First-principles data

Within transition-state theory on optB88-vdW//r²SCAN+rVV10, the reaction MoCl5 → MoCl4* + Cl* at a full inhibitor layer of acetic acid (bound by AcOH → C2H3O2* + ½ H2; 7.6 per nm²), less one molecule per cell, on clean Ru(0001) (1.57 nm² slab cell, gas phase at 10 Pa) (remark: not checked against measurements; from a constrained structure, not a true saddle; the adsorbed precursor is ionized, so this holds only at about one per cell; the inhibitors move aside, over an unknown barrier; the product can fall back, so it assumes a further step that takes 1 s; the top may be a constrained point on the way into the layer; with estimated vibrations) is found to have a log₁₀ of the net reaction rate per surface site (s⁻¹) at 250 °C, side reactions ignored of 1.1, a log₁₀ of the net reaction rate per surface site (s⁻¹) at 400 °C, side reactions ignored of -0.3 and a log₁₀ of the net reaction rate per surface site (s⁻¹) at 550 °C, side reactions ignored of -2.8.